Simulation summary

monoclinic tantalum niobium oxide TaNbO5 [P2_1/m] (biaxially strained by -4.5% in the (001) plane) was studied in GGA-PBEsol, where its strain energy equals 71.96 meV atom⁻¹ and its mean biaxial stress (tension positive) equals -19.38 GPa.
Within GGA-PBE, Sr2HfZrO6 [P21/c] (+1.6% biaxial strain in the (001) plane) is found to have a strain energy of 5.934 meV atom⁻¹ and a mean biaxial stress (tension positive) of 4.361 GPa.
A sheet of BiSbIBr5 (+1.5% biaxial strain in its plane) was studied in DFT-LDA, where its strain energy equals 1.373 meV atom⁻¹ and its average in-plane stress (tensile positive) equals 0.248 N/m.
monoclinic ordered Ge0.5Si2.5N4 [Pm] (uniaxially strained by -1.6% along [100]) was studied in CHGNet 0.3.0 (machine-learned potential), where its strain energy equals 1.760 meV atom⁻¹ and its σ (uniaxial, tension positive) equals -3.139 GPa.
zinc blende BP (under biaxial strain of +2.25% in the (001) plane, other dimensions fixed) was studied in GGA-PBEsol, where its strain energy equals 14.78 meV atom⁻¹ and its mean biaxial stress (tension positive) equals 8.514 GPa.
Within GGA-PBE, CaCO3 [Ama2] (+1% biaxial strain in the (001) plane) is found to have a strain energy of 0.570 meV atom⁻¹ and a mean biaxial stress (tension positive) of 0.894 GPa.
Within rSCAN, trigonal Ge5Si [P3m1] (biaxially strained by +0.75% in the (11-20) plane) is found to have a strain energy of 1.356 meV atom⁻¹ and a mean biaxial stress (tension positive) of 1.315 GPa.
Within DFT-LDA, trigonal magnesium beryllium oxide MgBeO2 [P3m1] (uniaxially strained by +0.5% along [1-100]) is found to have a strain energy of 0.111 meV atom⁻¹ and a σ (uniaxial, tension positive) of 0.777 GPa.
tetragonal zirconium oxide ZrO2 [P4_2/nmc] (uniaxially strained by -0.75% along [110]) was studied in GGA-PBEsol, where its strain energy equals 0.864 meV atom⁻¹ and its σ (uniaxial, tension positive) equals -3.208 GPa.
Within Stillinger-Weber (force field), cubic ordered ZnTe0.75S0.25 [P-43m] (biaxially strained by -1.6% in the (001) plane) is found to have a strain energy of 4.231 meV atom⁻¹ and a mean biaxial stress (tension positive) of -1.690 GPa.
wolframite-type ScTaO4 (uniaxially strained by -1.5% along [001]) was studied in SevenNet-l3i5 (machine-learned potential), where its strain energy equals 1.682 meV atom⁻¹ and its σ (uniaxial, tension positive) equals -2.971 GPa.
Within rev-vdW-DF2, Ge2SSe [Pmc21] (+3% biaxial strain in the (001) plane) is found to have a strain energy of 10.46 meV atom⁻¹ and a mean biaxial stress (tension positive) of 2.410 GPa.
Within SevenNet-l3i5+D3(BJ) (machine-learned potential), Ga2SiO5 [Pnnm] (+1% biaxial strain in the (010) plane, other dimensions held) is found to have a strain energy of 2.238 meV atom⁻¹ and a mean biaxial stress (tension positive) of 2.947 GPa.
rutile MgF2 [P4_2/mnm] (biaxially strained by -1.6% in the (001) plane) was studied in CHGNet 0.3.0 (machine-learned potential), where its strain energy equals 2.862 meV atom⁻¹ and its mean biaxial stress (tension positive) equals -2.667 GPa.
orthorhombic SiO2 [C222_1] (under biaxial strain of -4.5% in the (100) plane, other dimensions fixed) was studied in GGA-PBEsol, where its strain energy equals 19.01 meV atom⁻¹ and its mean biaxial stress (tension positive) equals -4.193 GPa.
Within PET-OMat-S (machine-learned potential), monoclinic ordered Si0.5Ge2.5N4 [Pm] (biaxially strained by -0.75% in the (010) plane) is found to have a strain energy of 1.801 meV atom⁻¹ and a mean biaxial stress (tension positive) of -3.130 GPa.